compound & case & method & remark & Arrhenius E_des for intact molecular desorption at 250 °C [eV] & log10 of the attempt frequency for molecular desorption in s⁻¹ at 250 °C & common logarithm of k_des in s⁻¹ for the molecularly adsorbed species leaving intact at 150 °C & common logarithm of k_des in s⁻¹ for the molecularly adsorbed species leaving intact at 250 °C & common logarithm of k_des in s⁻¹ for the molecularly adsorbed species leaving intact at 350 °C \\
\hline
clean W(110) & (cyclopentadienyl)tris(dimethylamido)hafnium adsorbed on a full inhibitor layer of pyrrole (bound by pyrrole → C4H4N* + ½ H2; 4.7 per nm²), less one molecule per cell,, simulation cell cross-section 1.48 nm² & transition-state theory on r2SCAN+rVV10 & not checked against measurements; with estimated vibrations & 1.07 & 19.1 & 6.3 & 8.8 & 10.4 \\